Computed values

compound; space group; system; method; remark; result
In-Ga-Zn oxide (amorphous, 2:1:2 metal atomic ratio); -; O atom (bonded to 2 In and 2 Zn at 1.96 to 2.25 Å), pristine, quenched model 7; r2SCAN with semicore states; "such values missed their lab check; a learned potential made the glass"; C_Q(¹⁷O) 1.37 MHz
one Sr atom on free-standing monolayer 1H-MoS2 with two neighbouring empty S columns; -; at its deepest site; r2SCAN+rVV10; a lower state that displaces an atom of the sheet isn't counted; "distance of the atom from the monolayer mid-plane 2.92 Å; Bader charge on the Sr atom 1.55 e; Hirshfeld spin moment of Sr 0.00 μB; total magnetic moment 0.0 μB; closest Sr–S distance 2.83 Å; closest Sr–Mo distance 3.27 Å"
clean CaO(100) slab; -; ligand transfer O* + CCl4 → O-CCl3* + Cl*, which hands Cl to a top Ca atom (originally bonded to 5 O), surface unit cell of 1.37 nm²; rev-vdW-DF2//r2SCAN+rVV10; not checked against measurements; reaction energy ΔEr from the isolated reactants to the product -2.59 eV
ditantalum nitride (Ta2N); P-31m; vacancy-mediated Hf diffusion, occupying the Ta lattice site, associated with a missing Ta atom; optB86b-vdW on r2SCAN geometries; "not checked against measurements; activation energies built on it missed their lab check"; "migration energy in the (001) plane 3.58 eV; upper bound on the migration barrier for three-dimensional diffusion 4.24 eV; highest saddle-point energy for solute jumps, relative to the most stable solute–vacancy pair 3.49 eV"
cleavage reaction H2O2(a) → 2 OH(a) on the CO-covered Ir(111) facet (7.8 CO per square nanometre); -; 1.03 nm² surface supercell; optB88-vdW//rev-vdW-DF2; "the same calculation in rev-vdW-DF2 missed its lab check on clean surfaces' barriers; the layer rearranges into a higher form than its reference, and a lower one may exist; it binds differently on the clean surface"; ETS(covered) − ETS(clean), both relative to the gas phase 0.24 eV
thermal ALD cycle [RhCl(PF3)2]2/purge/O2/purge/H2/purge for Rh growth on Rh(211); -; doses: 10 Pa for 2 s then 100 Pa for 10 s then 100 Pa for 10 s, with 5 s purges; a mean-field microkinetic model on RPBE//rev-vdW-DF2 (worse than guessing on published processes); "this model missed its lab check; every site acts as a step edge in the model; saturation is unsure, as dense layers rebuild the surface; unlimited, CVD-like growth from an endless supply of gas; the outcome rests on a by-product's vapour pressure, which is very unsure"; net Rh gain per ALD cycle at a substrate temperature of 400 °C 25 atoms/nm²
wurtzite GaN; P63mc; Al on Ga's site next to Li on Ga's site, charge -2, atom: N with 1 Al at 1.82 Å, 2 Ga at 1.88 to 1.89 Å and 1 Li at 2.05 Å, 1.8 Å from the defect; r2SCAN meta-GGA; -; "net Bader charge on N in the ground state -1.88 e; change in N Bader charge relative to the perfect crystal -0.27 e"
monoclinic hafnium oxide; -; Ta–C defect pair (Ta(Hf)–C(O)), charge +2, spin 1/2, on the O site with 3 Hf at a mean 2.08 Å, about C1 symmetry, nucleus: O with 1 C at 1.44 Å, 1 Ta at 2.19 Å and 2 Hf at 2.22 to 2.23 Å, 1.44 Å from the atom with the most spin; DD-PBE0 on HSE06 geometries; -; "isotropic hyperfine parameter a for ¹⁷O -9.66 MHz; anisotropic ¹⁷O hyperfine coupling constant b (A∥ = a + 2b) -12.0 MHz; nuclear quadrupole coupling constant of ¹⁷O -6.84 MHz; Voronoi atomic spin population ρ 0.072 electrons"
amorphous In-Ga-Zn oxide (In:Ga:Zn = 2:1:3); -; "In atom (bonded to 5 O; 2.86 Å from the defect) at interstitial H (charge -1; as H on metal; nearest metals Ga at 1.6 Å, In at 2.1 Å, In at 2.9 Å, Zn at 3.4 Å and Ga at 3.7 Å)"; HSE06 on r2SCAN geometries; "such values missed their lab check, which had only other elements; a learned potential made the glass; usually not the lowest form at this charge; includes a lasting rearrangement of the glass; the sign means little, as η is near 1"; ¹¹⁵In C_Q -265 MHz
CH2CHCH2O on Ni(111); -; -; r2SCAN+rVV10//rev-vdW-DF2; the same calculation in rev-vdW-DF2 missed its lab check; E_form (ref. CH4(g), H2O(g), H2(g)) 2.59 eV
amorphous HfO2 film on a monolayer of MoS2; -; "Hf atom (bonded to 5 O at 1.90 to 2.12 Å; 2.2 Å from the defect's centre; 5.2 Å into the amorphous HfO2 from the interface) at an O vacancy (charge +2; 3.1 Å into the amorphous HfO2 from the interface) in a stack"; PBEsol ΔSCF on HSE06+D3(BJ) geometries; "atoms' shifts narrowly missed their lab check; one small model of the interface; the frozen core made Hf's shifts 21% too large in test molecules"; "Hf 4f BE shift vs. the same atom without the defect 0.71 eV; initial-state contribution to the Hf 4f core-level shift relative to the same atom without the defect 0.75 eV; Hf 4f chemical shift due to final-state effects, relative to the same atom in the defect-free system -0.04 eV"
C at the Σ = 19 (331)[1-10] symmetric tilt boundary in face-centered cubic Cu; -; solute concentration per unit boundary area: 0.9 nm⁻²; DFT (PBEsol); the same calculation in r2SCAN missed its lab check; impurity segregation energy at its preferred segregation site, relative to its preferred site in bulk copper (negative if bound) -0.98 eV
unsupported (0001) slab of corundum-type α-Al2O3 (space group R-3c) containing 7 cation layers; -; clean 2×2 slab cell, 1 Ga replacing Al per 78 Å² cell, dopants one cation layer below the surface, indices w.r.t. the 4.8 × 4.8 × 13.0 Å cell; r2SCAN+rVV10; "not checked against measurements; the k-mesh can miss a band edge"; "IE (dopant-side face) 6.63 eV; ionization potential on the side away from the dopants 6.65 eV; EEA at the dopant-side face 1.30 eV; depth of the conduction band minimum below the vacuum level of the far face 1.32 eV; calculated Eg (counting any surface states) 5.33 eV"
uncovered (0001) face of ruthenium; -; "C atom (bonded to H and 2 C, and to Ru of the surface; one of 4 alike) of intact adsorbed NiCp2, surface concentration Γ = 0.99 nm⁻²"; PBEsol ΔSCF on r2SCAN+rVV10 geometries; "its lab check passed, but had no case like this; partly dissociated, with a bond stretched by over 18%"; C 1s binding energy (referenced to the Fermi level, calibrated to one measured line) 284.00 eV
molybdenum (Mo); Im-3m; cleavage through a sheet of Y on Mo sites in the (100) plane, 2.52 Y atoms/nm² (1 per 4 primitive surface cells), charge-neutral supercell, cleaved between atomic layers 1.58 Å apart, Y on the relaxed cleavage surface; r2SCAN meta-GGA; r2SCAN probably overstates the clean faces' magnetism; "Bader charge on Y 1.39 e; nearest Y–Mo separation 3.063 Å; Y height above the topmost host atom 0.75 Å"
B replacing one Si atom near the interface of the HfO2/Si(001) stack after H addition; -; d = 8.6 Å into Si, interface 1: upper Si(001)/HfO2; HSE06 hybrid DFT; one site in one model; spin-only total magnetic moment of the supercell, charge state 0 0.00 μB
hydroxylated rutile SnO2(110) (4.7 terminal OH nm⁻², 4.7 bridging OH nm⁻²); -; "reaction O-SnCl3* + H2O → O-SnCl2(OH)* + HCl (co-reactant's ligand exchange; following O-H* + SnCl4 → O-SnCl3* + HCl; the grafted Sn is bonded to one O and one OH of the surface), surface cell area 1.29 nm²"; r2SCAN+rVV10; sensitive to the slab's thickness; "transition-state interatomic distance of the H–Cl bond made in the reaction 1.43 Å; transition-state interatomic distance of the Sn–O bond made in the reaction 2.05 Å; TS bond length of the O–H bond that is cleaved 1.37 Å; TS bond length of the Sn–Cl bond that is cleaved 3.35 Å; lower limit of the transition-state imaginary frequency 115 cm^-1"
zinc blende Zn0.67Mg0.33O with Se on 4.17% of the anion sites; -; fully relaxed, single Zn32Mg16O46Se2 SQS; r2SCAN meta-GGA; not checked against measurements; relative energy (wurtzite phase = 0) 24.5 meV per formula unit
rock salt ZnO with Si on 4.17% of the cation sites and compensating vacancies on 4.17% of the cation sites; -; stress-free, one quasi-random Zn44Si2O48 cell; DFT-LDA; the same calculation in r2SCAN+rVV10 missed its lab check; relative energy (wurtzite phase = 0) 156.6 meV per formula unit
silicon (Si); -; N–C defect pair (N(i)–C(Si)), overall spin moment 1 μB when the defect charge is 0, 0 μB when it is -1; r2SCAN meta-GGA; such energies were too low in their lab check; "vertical excitation energy from the defect level to the CBM, initial charge state -1 0.20 eV; photon energy of vertical emission on hole capture at charge -1, if radiative 0.57 eV"
reaction Al(CH3CH(CH2)CH3)(CH3)* → Al(CH3CH(CH2)CH3)* + CH3* on Al-terminated D023-ZrAl3(110); -; -; harmonic transition-state theory on r2SCAN+rVV10//rev-vdW-DF2; "the same calculation in rev-vdW-DF2 missed its lab check on barriers; no saddle, as the path falls straight to the products"; "log10(kf/s⁻¹) at 200 °C 12.7; log10(kf/s⁻¹) at 300 °C 12.6; log10(kf/s⁻¹) at 400 °C 12.6; common logarithm of the rate constant of the back reaction in s⁻¹ per site, at 300 °C and unit coverages 11.7"
bare NiAl(110); -; ordered monolayer of the thiol C18H38S (R-SH → RS* + ½ H2, R = octadecyl), 3.46 molecules per nm², 2 per cell; r2SCAN+rVV10 on rev-vdW-DF2 geometries; "this kind of calculation missed its lab check; such changes were mostly too negative"; work function shift ΔΦ on coating -1.41 eV
Ni(CH2CHCH2)Cp adsorbed on Ni-terminated δ-Ni2Si(100) (axes b < a < c) precovered with 5.7 CH3 per nm²; -; 1.05 nm² surface supercell; rev-vdW-DF2; -; "shortest C-Ni distance (adsorbate C, surface Ni) 2.17 Å; longest Ni-C bond length in the adsorbate 2.16 Å; largest C-C bond length inside the adsorbate 1.46 Å"
Langmuir–Hinshelwood reaction between HfF4* and H* giving HfF3* and HF* on Si-terminated HfSi(210) (axis convention b < c < a); -; -; rev-vdW-DF2; this method puts whole depositions too far uphill; reaction energy with each species adsorbed separately 1.79 eV
amorphous hydrogenated silicon-rich nitride (SiN:H) with 13 atomic percent hydrogen (simulation cell Si52N56H16); -; reaction Si-Si + HCl → Si-Cl + H-Si of one molecule with one Si-Si bond, at one 2.44 Å bond picked as typical, with the attacked Si bonded to 3 N and 1 Si, and the leaving Si to 3 N and 1 Si at angles of 90°, 114° and 119° to the bond, before the molecule comes; r2SCAN+rVV10; the glass is a bond-switching model; "net Bader charge of the silicon atom under attack 2.32 e; Bader charge q(Si) of the leaving atom 2.27 e"
α-cristobalite SiO2(101) with 4.9 Si-CH3 per nm²; -; etch step (*O)3Si(CH3) + HF(g) + H2O(g) → (*O)2SiF(CH3) + *OH + H2O(g) (HF breaking the Si-O back bond, with H2O as the proton's relay), 1.63 nm² cell; HSE06-D3(BJ)//r2SCAN+rVV10 with a ωB97M-V cluster correction; not checked against measurements; "co-adsorption energy of the two reactant molecules (negative if bound) -0.82 eV; reaction energy ΔEr (free reactants → free products) 0.60 eV; energy of reaction from infinitely separated reactants to surface-bound products prior to desorption 0.44 eV"
indium zinc oxide (amorphous, 1 In per 2 Zn); -; "O atom (bonded to 2 In and 1 Zn; 3.09 Å from the defect) at interstitial H (charge -1; as H on metal; nearest metals Zn at 1.7 Å, In at 2.0 Å, Zn at 2.7 Å, In at 2.8 Å and Zn at 2.9 Å)"; HSE06 on r2SCAN geometries; "such values missed their lab check; a learned potential made the glass; usually not the lowest form at this charge; includes a lasting rearrangement of the glass"; C_Q(¹⁷O) 3.54 MHz
ordered Hf0.5Zr0.5O2; Pc; F–Al defect pair (F(O)–Al(Zr)), polar orthorhombic phase, Hf and Zr in alternate (001) planes, charge -1, spin 1/2, on the O site with 1 Hf and 2 Zr at a mean 2.11 Å, about C1 symmetry, nucleus: Al with 5 O at 1.90 to 1.98 Å and 1 F at 1.93 Å, part of the defect, 3.95 Å from the atom with the most spin; PBEsol on HSE06 geometries; the isotropic part lacks core polarization; "isotropic hyperfine parameter a for ²⁷Al -0.28 MHz; b(²⁷Al) = (A∥ − A_iso)/2 -0.27 MHz"
HfO2:(Y,Ta) in the polar Pca2₁ phase, on 6.25% and 6.25% of cation sites respectively; -; on a (001) polar-phase template at -2% epitaxial strain, in its own energetically favored orientation, one Hf28Y2Ta2O64 quasirandom configuration; DFT-LDA; not checked against measurements; energy relative to the polar orthorhombic Pca2_1 film -24.2 meV per formula unit
gaseous ScH(NMe2)2; -; name: bis(dimethylamido)hydridoscandium; G0W0@ωB97X-D3(BJ)//ωB97X-D3(BJ); not checked against measurements; "binding energy of occupied level 7, counted from the highest, with levels of like energy grouped 13.8 eV; binding energy of occupied level 8, counted from the highest, with levels of like energy grouped 15.0 eV; binding energy of occupied level 9, counted from the highest, with levels of like energy grouped 15.3 eV; binding energy of occupied level 10, counted from the highest, with levels of like energy grouped 15.3 eV; binding energy of occupied level 11, counted from the highest, with levels of like energy grouped 15.8 eV; binding energy of occupied level 12, counted from the highest, with levels of like energy grouped 19.7 eV"
MgZnO2; Pmc21; interstitial Ag, an ordered alloy; DD-RSH-CAM; this charge state isn't settled; "dNN(Ag–O) at q = +3 2.13 Å; dNN(Ag–O) at q = +2 1.96 Å; dNN(Ag–O) at q = +1 2.14 Å; dNN(Ag–O) at q = 0 2.18 Å"
hexagonal lanthanum oxide; P-3m1; substitutional Sn on the La site, overall spin moment 1 μB when the defect charge is 0, 0 μB when it is -1; r2SCAN meta-GGA; "one charge is never the lowest (negative U); the host also self-traps holes; such barriers missed their lab check, and real ones can be far lower"; Marcus barrier for hole capture in charge state -1 0.17 eV